We ran r2SCAN meta-GGA on a random substitutional alloy of Sc2Ge0.2Si1.8O7 (space group C2/m) and found that its mean nearest neighbour distances (Ge–O) is 1.73 Å and its mean nearest neighbour distances (Si–O) is 1.63 Å. When the (001) surface plane of monoclinic Cr2VTe4 (chromium vanadium telluride) (space group C2/m) (outermost layer half a plane of Cr, subsurface Te) is calculated with r2SCAN meta-GGA, the work function is 4.6 eV. When the (101) surface plane of tetragonal Sr2MgReO6 (strontium magnesium rhenium oxide) (space group I4/m) (outermost layer O, subsurface SrO and, on the other side, outermost layer Mg, subsurface O) is calculated with r2SCAN meta-GGA, the mean surface energy is 1.35 J/m² and the mean tensile surface stress averaged over directions is -0.7 N/m. We ran r2SCAN+U on a random alloy of Mo0.5Ir0.5O2 (space group P42/mnm) and found that its mixing energy is 13.9 meV/atom, its interaction parameter is 0.167 eV per shared site, its net spin moment is 0.27 μB/atom, its density is 8.80 g/cm³ and its volume above Vegard's law is -0.1 %. When a fluorine dopant on an oxygen site in orthorhombic CaPt3O6 (calcium platinum oxide) (space group Cmmm) (4j position, fractional coordinates 0, 0.16, 0.5, at the defect's most favourable allowed chemical potentials) is calculated with r2SCAN with HSE06 band edges (remark: further charges may be stable), the formation energy with Fermi level at valence band top (charge +1) is 1.55 eV. We ran r2SCAN with HSE06 band edges on N on Ga's site in GaAl3N4 (space group Pm) (in the growth that favours it most) and found that its formation energy with Fermi level at valence band top (charge -4) is 24.44 eV. When O vacancy in Ba4B2ON4 (space group Cmce) (in the growth that favours it most) is calculated with r2SCAN with HSE06 band edges (remark: further charges may be stable), the formation energy with Fermi level in mid gap is -0.28 eV. We ran r2SCAN meta-GGA on a single niobium impurity atom in tetragonal TiAl3 (titanium trialuminide) (space group I4/mmm) (remark: it replaces Ti; with a chemical potential of -1.75 eV for the replaced atom) and found that its heat of solution from its element is -1.90 eV. When a missing zinc atom in cubic Se3TeZn4 (space group P-43m) is calculated with r2SCAN+rVV10 with HSE06 band edges (remark: further charges may be stable), the transition level above valence band (-1/-2) is 0.93 eV and the transition level below conduction band (-1/-2) is 1.20 eV. We ran r2SCAN meta-GGA on the (001) surface of CuScZrS4 (space group Imma) (ending in half a plane of Cu over Zr2S4) and found that its work function is 4.4 eV. We ran r2SCAN+rVV10 with HSE06 band edges on indium on the strontium site in orthorhombic SrIn2S4 (strontium indium sulfide) (space group Fddd) (16f site at (0.12, 0.37, 0.12)) and found that its zero phonon line (electron capture at charge +1) is 1.75 eV, its relaxation energy (electron capture at charge +1) is 0.50 eV, its mean phonon energy (electron capture at charge +1) is 26 meV, its lower bound on the Huang Rhys factor (electron capture at charge +1) is 19.5, its classical barrier to nonradiative capture (electron capture at charge +1) is 0.77 eV and its emission peak if radiative (electron capture at charge +1) is 1.25 eV. When a fluorine dopant on an oxygen site in rhombohedral O24P6Ti3W (space group R3) (Wyckoff site 9b, x = 0.02, y = 0.82, z = 0.05, growth conditions minimizing the defect formation energy) is calculated with r2SCAN with HSE06 band edges (remark: further charges may be stable), the formation energy with Fermi level in mid gap is -0.10 eV. We ran r2SCAN meta-GGA on a single copper impurity atom in tetragonal Nb-Ga-Sn compound Nb5GaSn2 (space group I4/mcm) (remark: it replaces Ga; with a chemical potential of -0.94 eV for the replaced atom) and found that its heat of solution from its element is 0.29 eV. When a magnesium dopant on a gallium site neighboring an indium dopant on a gallium site in β-gallium oxide (space group C2/m) is calculated with r2SCAN meta-GGA, the binding energy (positive if they attract) (In_Ga(0) + Mg_Ga(0) → In_Ga–Mg_Ga(0)) is -0.01 eV and the binding energy (positive if they attract) (In_Ga(0) + Mg_Ga(-1) → In_Ga–Mg_Ga(-1)) is 0.00 eV. When the (100) surface of Ba2ZnGe2OS6 (space group P-421m) (ending in S over Ba, from the bulk band edges) is calculated with HSE06 hybrid DFT, the ionization potential is 6.8 eV. When gold hopping between interstitial positions in diamond-cubic carbon (q=-1) is calculated with RPA+ on HSE06's orbitals, the migration barrier (in all three dimensions) is 7.64 eV. We ran r2SCAN on a learned potential's paths on Se migration by the vacancy mechanism in DySe (space group Fm-3m) (path: the easiest) and found that its migration barrier is 1.65 eV. We ran r2SCAN with HSE06 band edges on a native indium interstitial in delafossite silver indium oxide (remark: further charges may be stable) and found that its unpaired electrons (charge +2) is 1 and its unpaired electrons (charge +1) is 0.00. When a missing carbon atom neighboring a boron dopant on a silicon site in 4H-silicon carbide is calculated with r2SCAN meta-GGA, the lowest energy found relative to the nearest pair (charge -1, 3.61 Å apart) is 1.08 eV. When a neutral Cu vacancy in CaCu2Si2 (space group I4/mmm) (Cu-rich) is calculated with r2SCAN meta-GGA, the formation energy is 1.4 eV. We ran HSE06 hybrid DFT on a tungsten dopant on an aluminum site in wurtzite aluminum nitride (remark: further charges may be stable) and found that its emission width at 300 K (electron capture at charge +2) is 0.68 eV. We ran HSE06 hybrid DFT on N on S's site in Cu2Al2Se3S (space group C2) (remark: further charges may be stable) and found that its transition level above valence band (0/-1) is 0.39 eV and its transition level below conduction band (0/-1) is 2.07 eV. We ran r2SCAN with HSE06 band edges on interstitial Ti in Si2ON2 (space group Cmc21) and found that its unpaired electrons (charge -3) is 1. We ran r2SCAN meta-GGA on a single copper impurity atom in orthorhombic BN2Ti4 (space group Cmcm) (remark: it replaces B) and found that its heat of solution at saturation is 0.33 eV and its change of volume is 7.2 Å³ per solute atom. When a neutral La vacancy in LaCrGe3 (space group P63/mmc) (La-rich) is calculated with r2SCAN meta-GGA, the formation energy is 3.0 eV. When migration of the oxygen vacancy in beta-bismuth oxide (ion charge: -2, path: the easiest) is calculated with r2SCAN on a learned potential's paths, the migration barrier is 0.70 eV. When a random substitutional alloy of YSi0.233Ga0.767 (space group Cmcm) is calculated with r2SCAN meta-GGA, the mixing energy is -9.2 meV/atom, the interaction parameter is -0.103 eV per shared site, the net spin moment is 0.14 μB/atom, the density is 5.29 g/cm³ and the volume above Vegard's law is -0.1 %. When monoclinic Br2NbS2 (space group C2/m) is calculated with r2SCAN+rVV10, the layer thickness between outermost nuclei is 4.06 Å, the layer spacing in the crystal is 6.49 Å and the shortest contact between layers is 3.68 Å. We ran r2SCAN meta-GGA on the (101) surface plane of orthorhombic Ca-Pt-Ag compound Ca2Pt2Ag (space group Immm) (outermost layer half a plane of Ag, subsurface Ca) and found that its surface energy is 1.0 J/m². When N on O's site next to a vacancy of O in monoclinic ZrO2 (space group P21/c) is calculated with PBE0, the transition level above valence band (+4/+1) is 1.83 eV, the transition level above valence band (+1/0) is 4.37 eV and the transition level above valence band (0/-1) is 4.75 eV. When a missing oxygen atom in triclinic K3Ge(OH)S3·H2O (space group P-1) (2i site at (0.46, 0.51, 0.21), in equilibrium with the host's decomposition products) is calculated with r2SCAN with HSE06 band edges (remark: further charges may be stable), the formation energy with Fermi level in mid gap is 1.24 eV. When the (01-12) surface of SrB2S4 (space group R-3) (ending in S over SrB) is calculated with r2SCAN meta-GGA, the filled surface states above valence top is 0.65 eV and the tensile surface stress averaged over directions is 0.3 N/m.